Task: estimate the r2SCANh result for pyrochlore lutetium dititanate in #227.
Answer: magnetic moment per atom 0.0 Bohr magnetons per atom

Q: What does r²SCAN give for MnRhSb in #129 (remark: the magnetic order is undecided)?
A: The largest local moment is 4.12 μ_B, the saturation magnetization is 0.00 T, the absolute DOS spin polarization at EF is 0.0 % and the energy by which FM order is favored over the best competing order is 0.0 meV per magnetic atom.
Measurements on MnRhSb (C1_b half-Heusler, F-43m) find a saturation moment per atom of 1.21 μB.

Task: estimate the r²SCAN result for CsTa(AsO4)2 in #12.
Answer: magnetic moment per atom 0.0 Bohr magnetons per atom

Q: What does PBE give for rutile manganous fluoride?
A: The mass per unit volume is 3.81 g/cm3 and the atomization energy per atom is 4.41 eV per atom.
In experiments on it, the density is 3.891 g/cm³ (298 K) and the cohesive energy is 4.44 eV per atom (heats of formation).

Q: What does r²SCAN give for FeSiO3(OH) in #6?
A: The E_form is -1.9 eV per atom.

Q: What does r²SCAN give for Mo3Ir in Pm-3n?
A: The E_form is -0.1 eV per atom.

Task: estimate the r²SCAN result for SiO(SO4) in #24.
Answer: E_form -1.9 eV per atom

Task: estimate the r²SCAN result for CaGa2 in #194.
Answer: magnetic moment per atom 0.0 Bohr magnetons per atom